Computed values

* tetragonal Fe2SeTe [P4mm, #99], -1.2% biaxial strain in the (001) plane: LDA volume 18.0 Å³ per atom
* cubic KNaZn2F6 [Fm-3m, #225], +1.5% uniaxial strain along [001]: PW91 volume 13.6 Å³ per atom
* trigonal Al3NPSb [P3m1, #156]: revPBE+D3(BJ) volume 18.3 Å³ per atom
* orthorhombic InAl2N2As [Imm2, #44]: PET-OMAD-S (machine-learned potential) volume 15.2 Å³ per atom